We ran PBEsol on Mg_4 adsorbed on the (2×2) O(hcp)/Ru(0001) surface at 0.25 ML O coverage (most stable configuration found, no reaction with the surface) (remark: the same calculation in r2SCAN+rVV10 missed its lab check; a larger cell may hold a lower, longer shape; rests on an intact structure that is metastable against reacting with the surface) and found that its cluster binding energy per atom vs. separated adatoms on the surface (positive = bound) is -0.05 eV, its single-atom removal energy, referenced to an isolated adatom on the surface is -0.10 eV, its formation energy per atom relative to the bulk metal is -0.59 eV, its average binding energy per atom of the supported cluster, free-atom reference (positive = bound) is 2.31 eV and its E_2 + E_2 − E_N (adsorbed clusters, N the total number of atoms) is -0.30 eV.
We ran r2SCAN on HSE06 geometries on N substituting for O paired with an Al vacancy in θ-alumina (space group C2/m, #12) (charge -3, spin 1/2, on the Al site with 4 O at a mean 1.77 Å and the O site with 3 Al at a mean 1.83 Å, about Cs symmetry, nucleus: N with 2 Al at 1.92 Å, part of the defect and with the most spin) and found that its C_Q(¹⁴N) is 5.16 MHz and its ∫(ρ↑ − ρ↓) dV over the atom's Voronoi cell is 0.896 electrons.
When CH2CHNCCH2 adsorbed on Co/Si-terminated CoSi2(110) is calculated with optB88-vdW//rev-vdW-DF2 (remark: the same calculation in rev-vdW-DF2 missed its lab check; the surface itself rearranges), the binding energy to the surface (negative if bound) is -2.98 eV and the energy of formation from CH4(g), NH3(g) and H2(g) is 3.96 eV.
We ran ωB97X-D3(BJ) on gaseous SiF3OOH and found that its dipole moment is 1.95 D.
We ran rev-vdW-DF2 on Pt(111) with adsorbed CC(O)O and found that its net charge of the adsorbed species by Bader analysis is -0.58 e, its work-function difference between the surface with and without the adsorbate, one adsorbate per 1.29 nm² is 0.66 eV and its highest adsorbate normal-mode frequency (harmonic approximation) is 1715 cm^-1.
When the aqueous conversion of [Mn(H2PO4)2(H2O)4] (octahedral, sextet, ligand bound by 2 phosphoryl O, protonated at phosphoryl O ×4) to [Mn(H2PO4)2(H2O)3] (trigonal bipyramidal, sextet, ligand bound by 2 phosphoryl O, protonated at phosphoryl O ×4) (balanced by liquid water; ligand, in any protonation state: phosphate) is calculated with LC-ωPBE-D3(BJ)/SMD//B3LYP-D4 with no outer waters (remark: not checked against measurements), the standard Gibbs energy difference (products − reactants) at 25 °C is 12.7 kJ/mol.
We ran optB86b-vdW on r2SCAN geometries on Ni diffusion via vacancies in zirconium carbide (space group Fm-3m, #225) (substitutional on the Zr site, paired with V_Zr) (remark: not checked against measurements; a lower path may be missing; activation energies built on it missed their lab check) and found that its migration barrier in all three dimensions is 4.42 eV and its peak energy of the highest impurity–vacancy exchange step, measured from the most strongly bound impurity–vacancy pair is 3.43 eV.
We ran HSE06 on O vacancy with added F near the amorphous SiO2/amorphous InGaZnO4 interface (within non-crystalline SiO2, 0.1 Å from interface no. 2) (remark: one site in one model; one charge is only metastable; the glass itself may hold the carrier; this method missed its lab check) and found that its Fermi level above the amorphous InGaZnO4 VBM at which charge states +1 and 0 have equal formation energy is 3.39 eV and its Fermi level above the amorphous InGaZnO4 VBM at which charge states +1 and -1 have equal formation energy is 2.86 eV.
When an O atom (bonded to 4 Zn; 2.81 Å from the defect) at an O vacancy with one H 3.2 Å away (charge -1; as H on metal; the missing O was bonded to 4 Zn; the metals nearest to the vacant site are Zn at 1.5 Å, Zn at 1.6 Å, Zn at 2.0 Å, Zn at 2.7 Å and Zn at 3.2 Å) in amorphous indium-zinc oxide (1:3 In:Zn) is calculated with HSE06 on r2SCAN geometries (remark: such values missed their lab check; a learned potential made the glass; it may ionize in a larger cell; metals trap two of the electrons, and in HSE06 such forms are almost never as stable as charge +1), the ¹⁷O NMR quadrupolar coupling parameter C_Q is -1.00 MHz.
We ran DD-RSH-CAM on Re on Ge's site in Ge4Se3S (space group P-1) (an ordered alloy, on the 2i site with 1 S + 2 Se neighbours at a mean 2.53 Å) and found that its distance between Re and its nearest neighbor S in the +1 charge state is 2.37 Å, its displacement of Re from the lattice site in charge state +1 is 0.85 Å, its distance between Re and its nearest neighbor S in the 0 charge state is 2.39 Å, its displacement of Re from the lattice site in charge state 0 is 0.93 Å, its distance between Re and its nearest neighbor S in the -1 charge state is 2.45 Å and its displacement of Re from the lattice site in charge state -1 is 0.92 Å.
We ran CCSD(T)//ωB97X-D3(BJ) on the gas-phase ligand exchange PtH(CH3)2Cp + BH3 → PtH2(CH3)Cp + BH2CH3 (remark: not checked against measurements) and found that its 298 K reaction enthalpy is -70.4 kJ/mol.
We ran ωB97X-D3(BJ) on the activated complex in the gas-phase protolytic reaction between MoCl5 and CH3CH2OH that yields Mo(CH3CH2O)Cl4 and HCl (along the doublet reaction coordinate) and found that its abs(ν_imag) is 913 cm^-1, its total Hirshfeld charge of the reactant 1 fragment is -0.08 e and its α minus β electron population on the first reactant's atoms is 1.00.
When a Zr atom (bonded to 6 O at 2.10 to 2.22 Å; 2.2 Å from the defect's centre; 2.6 Å into the amorphous ZrO2 from the interface) at an O vacancy (charge 0; 1.9 Å into the amorphous ZrO2 from the interface) in a stack of amorphous Al2O3 with an amorphous ZrO2 overlayer is calculated with r2SCAN ΔSCF on HSE06 geometries (remark: atoms' shifts narrowly missed their lab check; one small model of the interface), the Zr 3d chemical shift relative to the same atom in the absence of the defect is -0.99 eV.
We ran optB88-vdW//rev-vdW-DF2 on surface decomposition of CH3CHCH3* to CH3CCH3* + H* on the Al termination of Ni2Al3(10-11) (remark: the same calculation in rev-vdW-DF2 missed its lab check) and found that its transition-state energy relative to the adsorbed reactant is 1.35 eV.
We ran RPBE//rev-vdW-DF2 on the reaction Mo(PhEt)2* → Mo(cyclo[C(CHCH3)CHCHCHCHCH])(PhEt)* + H* on Mo(321) precovered with 7.8 H per nm² (1.67 nm² cell, PhEt: ethylbenzene) (remark: an adsorbate's ring lies on the surface, and has nearly left its metal) and found that its transition-state energy relative to the adsorbed reactant is 0.93 eV.
We ran r2SCAN+rVV10 on the band of the symmetric N-C stretch of CH3 bonded to N (one mode per cell) at the reacting site after the step SiMe3(NMe2) → SiMe3* + NMe2* on clean Rh(111) (cell area 1.0 nm²) (remark: the product may have lower forms) and found that its ⟨d⟩ of the stretching bonds is 1.466 Å and its Cartesian interatomic force constant along the bond is 17.8 eV/Å².
When N on Ge's site next to Si on Ge's site in diamond-cubic Ge (space group Fd-3m) (at the measured lattice, charge 0, spin 1/2, about Cs symmetry, nucleus: Ge with 4 Ge at 2.45 Å, 4.0 Å from the atom with the most spin) is calculated with DD-PBE0 on HSE06 geometries, the ∫(ρ↑ − ρ↓) dV over the atom's Voronoi cell is 0.037 electrons.
We ran r2SCAN on an ordered alloy with Si on 1 of 8 Ti sites in TiN (space group Fm-3m) (neutral Ti7SiN8 cell of symmetry Fm-3m, in tension along [100], other stresses relaxed) and found that its tensile Cauchy stress σ at a strain of 1% is 5.17 GPa, its tensile Cauchy stress σ at a strain of 2.5% is 11.9 GPa, its tensile Cauchy stress σ at a strain of 5% is 20.8 GPa, its tensile Cauchy stress σ at a strain of 7.5% is 27.1 GPa, its tensile Cauchy stress σ at a strain of 10% is 31.2 GPa and its tensile Cauchy stress σ at a strain of 12.5% is 33.3 GPa.
We ran LAK ΔSCF on r2SCAN geometries on an O atom (neighbours Zn at 1.90 Å (which has 4 O), Zn at 1.96 Å (3 O), In at 2.05 Å (6 O), Zn at 2.29 Å (4 O); 2.52 Å from the defect) at an O vacancy with one H 2.3 Å away (charge -1; as H on metal; the missing O was bonded to 1 In and 3 Zn; the metals nearest to the vacant site are In at 1.9 Å, Zn at 2.0 Å, Zn at 2.2 Å, Zn at 2.2 Å and In at 3.0 Å) in amorphous In-Zn oxide (In:Zn = 1:1) (remark: not checked against measurements; a learned potential made the glass; it may ionize in a larger cell; metals trap two of the electrons, and in HSE06 such forms are almost never as stable as charge +1; without the cell's charged background, about 0.2 eV higher per unit of positive charge) and found that its O 1s BE shift vs. mean O BE of the defect-free film is -0.28 eV.
When an In atom (bonded to 6 O at 2.06 to 2.63 Å) in amorphous multicomponent oxide with In, Ga and Zn cations in a mole ratio of 2:1:3 (melt-quench model no. 3, without defects) is calculated with r2SCAN with semicore states (remark: such values missed their lab check, which had only other elements; a learned potential made the glass; the sign means little, as η is near 1), the quadrupole coupling constant C_Q of ¹¹⁵In is 349 MHz.
We ran r2SCAN on amorphous indium zinc oxide (1:2 In:Zn) with one O replaced by N (original local environment of the O site: 2 Zn at 1.94 and 2.32 Å, 2 In at 2.17 and 2.17 Å) (remark: a learned potential made the glass; not checked against measurements, and a related check on crystals missed; the RPA puts such levels lower in energy; one site in one model; includes a lasting rearrangement of the glass) and found that its trap depth E_c − E_t (+/-) is 0.48 eV.
We ran one-shot HSE06 on r2SCAN+rVV10 orbitals and geometries on the 6-cation-layer unsupported (101) slab of anatase TiO2 (space group I41/amd) (2×1 cell, bare, doped with 1 N for O and 1 F for O per 39 Å² cell, dopants in the outermost cation layer) (remark: the same calculation in r2SCAN+rVV10 missed its lab check) and found that its seg. energy w.r.t. film centre (negative = favourable) is -0.381 eV per N.
When Li substituting for Mg paired with Na substituting for Mg in magnesium oxide (charge 0, spin 1, about C2v symmetry, nucleus: Mg with 6 O at 2.07 to 2.15 Å, 2.15 Å from the atom with the most spin, mean of 4 alike) is calculated with r2SCAN on HSE06 geometries (remark: HSE06, which gave the structure, may spread the hole too far), the ²⁵Mg nuclear quadrupole coupling constant is 2.32 MHz and the ∫(ρ↑ − ρ↓) dV over the atom's Voronoi cell is -0.006 electrons.
When S substituting for N paired with Zr substituting for Al in aluminum nitride (charge 0, spin 1, about C3v symmetry, nucleus: Al with 4 N at 1.83 to 1.91 Å, 3.2 Å from the atom with the most spin, mean of 6 alike) is calculated with PBEsol on HSE06 geometries (remark: the isotropic part lacks core polarization), the a_iso(²⁷Al) is 4.39 MHz and the b(²⁷Al) = (A_∥ − A_iso)/2 is -0.57 MHz.
We ran LAK on r2SCAN geometries on a Ga atom (bonded to 4 O; 3.69 Å from the defect) at interstitial H (charge -1; as H on metal; nearest metals Zn at 1.8 Å, In at 2.0 Å, Zn at 2.0 Å, Ga at 3.1 Å and Zn at 3.6 Å) in amorphous multicomponent oxide with In, Ga and Zn cations in a mole ratio of 1:3:2 (remark: such values missed their lab check; a learned potential made the glass; usually not the lowest form at this charge; includes a lasting rearrangement of the glass) and found that its ⁷¹Ga quadrupole coupling C_Q (eQV_zz/h) is 13.5 MHz.
When a Fe atom (in C4FeO4; bonded to 4 C, and to O of the surface) of the adsorbed product of the step Fe(CO)5 → Fe(CO)4* + CO on low-cristobalite SiO2 (101) facet terminated by single silanols at 4.9/nm² (coverage = 0.61/nm2) is calculated with r2SCAN+rVV10 (remark: the product may have lower forms), the length of the shortest iron–carbon bond is 1.74 Å, the longest Fe–C bond length is 1.80 Å, the iron–oxygen bond distance to the surface is 2.13 Å and the height above the topmost non-hydrogen atom of the adsorbate-free surface is 1.4 Å.
When Ca-substituted Pbca HfO2 (antipolar orthorhombic), Ca/(all cations) = 6.25%, compensating O vacancy site fraction = 3.12% (polar-phase (111) in-plane lattice, ε_∥ = +2%, this phase in its lowest-energy epitaxial orientation, single quasirandom Hf30Ca2O62 supercell) is calculated with LDA (remark: not checked against measurements), the shortest edge length of the pseudo-cubic unit cell is 5.003 Å, the intermediate edge length of the pseudocubic cell is 5.075 Å and the pseudocubic long-axis length is 5.231 Å.
When a single H₂O (molecular or dissociated into 2 OH) in a-GaZnO (Ga:Zn = 5:1) is calculated with HSE06 (relaxed in HSE06) (remark: a learned potential made the glass; not checked against measurements, and a related check on crystals missed), the standard deviation over sites beside voids of the energy as two hydroxyls minus that as the intact molecule is 0.25 eV.
We ran r2SCAN on HSE06 geometries on Al substituting for Hf paired with F substituting for O in ordered Hf0.5Zr0.5O2 (space group Pc, #7) (polar orthorhombic phase, Hf and Zr in alternate (001) planes, charge +1, spin 1/2, on the O site with 2 Hf and 1 Zr at a mean 2.11 Å, about C1 symmetry, nucleus: Hf with 7 O at 2.01 to 2.46 Å, 2.46 Å from the atom with the most spin) (remark: a lower, rearranged state exists; the isotropic part lacks core polarization) and found that its Hf-177 isotropic HFCC is -9.03 MHz and its ¹⁷⁷Hf anisotropic hyperfine parameter b (A∥ = a + 2b) is -0.68 MHz.
When lithium tantalate (space group R3c, #161) (LiNbO3 structure, (11-20) biaxial tension, equal in-plane strains, zero out-of-plane normal stress) is calculated with r2SCAN, the E_strain at 0.8% biaxial strain is 1.1 meV/atom, the E_strain at 2% biaxial strain is 7.4 meV/atom, the E_strain at 4% biaxial strain is 28.3 meV/atom and the E_strain at 6% biaxial strain is 59.4 meV/atom.
When polar orthorhombic (Pca21) HfO2 with Y on 6.25% of the cation sites and compensating vacancies on 1.56% of the O sites (clamped to the polar phase's (111) plane at -1% biaxial strain, in its own lowest orientation, one quasi-random Hf30Y2O63 cell) is calculated with r2SCAN+rVV10, the V per cation is 33.15 Å^3 and the mean biaxial stress (tension positive) is -3.6 GPa.
When C substituting for O paired with a H interstitial defect in cubic indium oxide (total magnetic moment 1 μB for q = +2 and 0 μB for q = +1) is calculated with r2SCAN (remark: it has rearranged away from the named sites; one charge is never the lowest (negative U); the host also self-traps holes; such barriers missed their lab check, and real ones can be far lower), the classical hole capture barrier at charge +1 from the configuration coordinate diagram is 0.10 eV.